amorphous InGaZnO4 with a low mass density of 4.75 g cm⁻³, O atom (bonded to 2 In, 1 Ga and 1 Zn; 3.92 Å from the defect) at interstitial H (charge +1; as a hydroxyl; nearest metals Ga at 2.5 Å, Ga at 2.5 Å, Zn at 2.6 Å, In at 2.9 Å and In at 3.2 Å) by HSE06 on r2SCAN geometries (remark: such values missed their lab check; a learned potential made the glass; the structure isn't a minimum in HSE06) → ¹⁷O quadrupolar coupling constant C_Q -2.78 MHz
oxygen vacancy with 2 incorporated fluorine atoms near the interface of amorphous HfO2 on amorphous In3GaZn2O8, a-In3GaZn2O8 side of interface 2, d = 0.5 Å by HSE06 (remark: one site in one model) → net spin magnetic moment in charge state 0 0.00 Bohr magnetons
amorphous 1:2:1 indium-gallium-zinc oxide, Ga atom (bonded to 5 O; 3.87 Å from the defect) at an O vacancy holding one H (charge +1; as H on metal; the missing O was bonded to 1 In and 2 Ga; nearest metals Ga at 1.9 Å, In at 2.0 Å, Ga at 2.9 Å, In at 3.1 Å and Zn at 3.3 Å) by LAK on r2SCAN geometries (remark: such values missed their lab check; a learned potential made the glass; includes a lasting rearrangement of the glass) → ⁷¹Ga QCC (C_Q) 23.5 MHz
free pair of neutral selenium and yttrium atoms, lowest electronic state identified by scalar-relativistic r2SCAN → E(HOMO) at a distance of 1.3 Å -2.62 eV, E(HOMO) at a distance of 1.4 Å -3.34 eV, E(HOMO) at a distance of 1.5 Å -2.88 eV, E(HOMO) at a distance of 1.6 Å -3.69 eV, E(HOMO) at a distance of 1.8 Å -3.76 eV, E(HOMO) at a distance of 2 Å -3.92 eV
quartz (silicon(IV) oxide) (space group P3221), boron substituting for silicon neighboring tin substituting for silicon, charge 0, spin 1/2, about C1 symmetry, nucleus: O with 1 B at 1.50 Å and 1 Sn at 1.97 Å, with the most spin by HSE06 → isotropic hyperfine parameter a for ¹⁷O -57.8 MHz, electron–nuclear dipolar coupling constant T for ¹⁷O (A∥ = A_iso + 2T) -86.3 MHz, site spin magnetisation (Voronoi-cell integration) 0.543 electrons, atomic s spin population ρs (PAW sphere) 0.011 electrons, p-projected spin magnetization within the atom's PAW sphere 0.454 electrons
free pair of neutral hafnium and lead atoms, lowest state found, E(AB) − E(A) − E(B) by scalar-relativistic Hartree-Fock (remark: not checked against measurements) → V(r = 0.45 Å) 7797.8 eV, V(r = 0.5 Å) 5452.0 eV, V(r = 0.6 Å) 2792.7 eV, V(r = 0.7 Å) 1549.5 eV, V(r = 0.8 Å) 901.0 eV, V(r = 0.9 Å) 544.1 eV
gas-phase DI channel e⁻ + RhF2Cl → 2e⁻ + RhF2⁺ + Cl by PBE0-D3(BJ)//ωB97X-D3(BJ) (remark: not checked against measurements) → thermochemical threshold at 0 K 12.78 eV
gaseous MoCl4(NCMe)2⁻, quartet, anion of: bis(acetonitrile)tetrachloromolybdenum by ωB97X-D3(BJ) → zero-point vibrational energy (ZPVE) 2.710 eV
monoclinic zirconium(IV) oxide, lead substituting for zirconium, net charge -2 e by r²SCAN (remark: such values missed their lab check, which had only other elements) → ΔEB(Zr 3d) w.r.t. perfect bulk (initial-state approx., 1 atom, 3.4 Å from defect center) -0.47 eV, Zr 3d BE(defective) − BE(pristine), initial state only, 2-atom mean for the lower-valued of 2 kinds of site at 3.5 Å from the defect centre -0.45 eV, average initial-state Zr 3d core-level shift (CLS, binding-energy scale) from pristine bulk for 2 atoms in the shell 3.5 Å from the defect center, higher in value of the shell's 2 environments -0.33 eV, Zr 3d ΔBE (initial state, defective minus perfect crystal, 2-atom average at 3.6 Å from the defect center) -0.38 eV, ΔEB(Zr 3d) w.r.t. perfect bulk (initial-state approx., 1 atom, 4.0 Å from defect center) -0.51 eV
the second intermediate in the aqueous cleavage of the Si-C bond of SiF3-CH3 (a cluster model of a low-k organosilicate) by HF2⁻, 4 further explicit waters, etchant at 1 mol/L, associative path; at this point: adduct by ωB97M-V/SMD//B3LYP-D4 → Si-C Wiberg bond order (bond to the leaving group) 0.70, intrinsic atomic orbital (IAO) charge on the Si center 1.90 e, partial charge on the leaving carbon from intrinsic atomic orbital analysis -0.93 e
aqueous ligand substitution [Sb(OH)3] + C2H2O4 → [Sb(C2O4)(OH)(H2O)] + H2O, ligand, in any protonation state: oxalate by ωB97M-V/SMD//B3LYP-D4 with no outer waters (remark: not checked against measurements, and ωB97M-V/SMD's mean absolute error on binding constants is 8.1 log units) → decimal logarithm of the equilibrium constant K at 25 °C 5.3, standard Gibbs free energy change for the reaction at 25 °C -30.0 kJ mol⁻¹
4H-carborundum, chromium diffusing interstitially, path: the lowest for long-range travel within one plane, charge 0 by PBEsol (remark: a change of spin could lower the barrier; the supercell may bias an open shell's anisotropy; not checked against measurements) → slope of migration energy vs. tensile biaxial strain in the (001) plane 44 meV/%, smallest signed change in migration barrier per unit tensile strain over all orientations, uniaxial stress along [100] -16 meV/%, (∂Em/∂ε)_max over orientations, uniaxial stress along [100], tension positive 53 meV/%
monoclinic HfO2(-111) hydroxylated to 2.3 bridged and 2.3 terminal OH groups/nm², C atom (in C6H6N; bonded to N and 2 C) of the adsorbed product of the step OH* + aniline → NHPh* + H2O, coverage 0.76 × 10¹⁴ cm⁻² by HSE06 ΔSCF on r2SCAN+rVV10 geometries (remark: not checked against measurements; the product may have lower forms) → C 1s core-electron binding energy shift (ΔCEBE) relative to C bonded to N and 2 C in an isolated aniline molecule -0.87 eV
gas-phase Cl-loss channel AlCl2(PH3)⁻ → AlCl(PH3)⁻ + Cl (parent anion made up of loosely bound fragments) by ωB97M-V//ωB97X-D3(BJ) (remark: not checked against measurements) → D(0 K) 5.31 eV
La_i in a-C:H with 36 at.% H, charge state 0, averaged over cells by r²SCAN (remark: the glass is a bond-switching model) → Bader atomic charge of La at the migration starting point 1.71 e, M_tot at the migration IS 1 Bohr magnetons, distance from La to its nearest atom at the start of migration 2.31 Å, E_strain of the glass (initial state of migration) 1.97 eV
the gas-phase reaction Ru(CO)4 → Ru(CO)3 + CO by a collision-limit estimate on CCSD(T)//PBE0-D3(BJ) (remark: not checked against measurements) → maximum possible log10 k∞ at 200 °C, k∞ in s⁻¹ 0.3, maximum possible log10 k∞ at 300 °C, k∞ in s⁻¹ 3.4, maximum possible log10 k∞ at 400 °C, k∞ in s⁻¹ 5.6
gas-phase reaction Si(CH3)3(N(CH3)2) + SiH(OSiH3)3 → SiH(CH3)3 + Si(OSiH3)3(N(CH3)2), second reactant: a molecular model of a hydride; surface modeled: silica by PBE0-D3(BJ)//ωB97X-D3(BJ) (remark: not checked against measurements) → enthalpy of reaction at 298 K -21.6 kJ mol⁻¹
amorphous 3:2:1 indium-gallium-zinc oxide, O vacancy (charge +1; the missing O was bonded to 2 In and 1 Ga; nearest metals In at 1.8 Å, In at 2.1 Å, Ga at 2.3 Å, In at 3.0 Å and Ga at 3.4 Å) by LAK on r2SCAN geometries (remark: not checked against measurements; a learned potential made the glass; it may ionize in a larger cell; this form is never the stable one in HSE06) → square root of the second central moment of the full EPR spectrum due to In, Ga and H hyperfine interactions 473.2 mT, standard deviation σ of the entire In, Ga and H hyperfine pattern in ESR after removing the nucleus with the largest contribution 22.4 mT, spin participation ratio (as a fraction of a cell of about 170 atoms) 0.034
tetragonal P4mm KNbO3(001) slab between two Ru-terminated RuAl(001) contacts held at the same potential, abrupt interfaces, CsCl-type RuAl strained to match a single-domain, KO-terminated film of 17 cation planes by PBEsol on r2SCAN+rVV10 geometries (remark: the same calculation in r2SCAN+rVV10 missed its lab check; the electrode is strained by up to 5.8%; sensitive to the k-mesh; carriers spilled into the film in r2SCAN+rVV10, so barriers and fields reflect a pinned band edge, not the interface; includes any change in the interface's bonding) → n-type Schottky barrier for P away from the electrode relative to P toward it 0.39 eV
pristine (10-10) facet of hexagonal wurtzite ZnO, etch step CF4(g) → CF3 (on 1 O) + F (on 2 Zn) (CF4 breaking its C-F bond), supercell cross-section 1.34 nm² by r2SCAN+rVV10 → scissile F–C bond length in the transition structure 1.81 Å, ν_imag(TS) (lower bound) 319 cm^-1
monoclinic gallium sesquioxide, phosphorus substituting for oxygen, 3-coordinated O site shared by two Ga tetrahedra, net charge +1, phosphorus shifted off the lattice site, phonon–carrier scattering omitted, orientation-averaged by PBEsol (partly with r2SCAN force constants) + T-matrix and Boltzmann transport (remark: the same calculation in r2SCAN missed its lab check on dopants that give free carriers; the defect's scattering is probably a little low) → defect concentration for a 10% reduction in lattice thermal conductivity at 300 K 3.8e+19 per cm³, defect concentration for a 50% reduction in lattice thermal conductivity at 300 K 7.6e+20 per cm³
reconstructed hydroxylated hexagonal La2O3(0001) (OH-terminated) with 5.0 OH/nm² replaced by Cl, removal of one surface atom as LaCl3(g), 1.20 nm^2 surface supercell by r2SCAN+rVV10 (remark: not checked against measurements; a rebuilt layer, which a real surface needn't reach; an upper bound) → lowest removal energy found among the sites, with any ligands supplied by the surface 7.23 eV
rutile-phase TiO2 containing 1 Be in place of Ti and 1 vacant O site per 16 formula units, most stable configuration found, fully relaxed cell, P1 symmetry, parent rutile axes a ≤ b, monodomain response at 0 K and fixed strain by r2SCAN+rVV10 with PBEsol's Born charges and ε∞ (remark: this method missed its lab check; the rutile cell is partly reconstructed; the rutile cell can't hold a distortion that may lower it; the cell is polar, so this may be a frozen ferroelectric's response; undoped rutile TiO2 comes out much too soft) → lowest principal static dielectric constant 72.1, intermediate principal component of the diagonalized static dielectric tensor 111, static dielectric constant κ along the highest-permittivity principal axis 202
MoO((CH3)3CN)* on Mo(110) by RPBE//rev-vdW-DF2 (remark: the same calculation in rev-vdW-DF2 missed its lab check; a ligand is bound by another atom than usual) → energy of formation from Mo(s), CH4(g), NH3(g), H2O(g) and H2(g) 2.55 eV